DFT results

Calculations on a slab model of the tetragonal Hf0.5Zr0.5O2 (110) surface (P42/nmc, free-standing, 4 cation layers) (indexed on a 3.6 × 3.6 × 5.2 Å cell, Hf and Zr in alternate planes, with 2 H2O taken up on each face per 26 Å² cell) with HSE06 on r2SCAN+rVV10 geometries (remark: not checked against measurements) yield a relative energy ΔE taking the bulk m-phase (P21/c) and isolated H2O at 0 K as zero of 72.8 meV per cation and an energy of the parent bulk crystal relative to the bulk monoclinic (P21/c) phase of 124.8 meV per cation.
Calculations on a slab model of the tetragonal HfO2 (112) surface (P42/nmc, free-standing, 8 cation layers) (indexed on a 3.6 × 3.6 × 5.2 Å cell, with 3 H2O taken up on each face per 36 Å² cell) with r2SCAN on r2SCAN+rVV10 geometries (remark: not checked against measurements; it may have no barrier to the lower form; only metastable) yield a relative energy ΔE taking the bulk m-phase (P21/c) and isolated H2O at 0 K as zero of 80.3 meV per cation.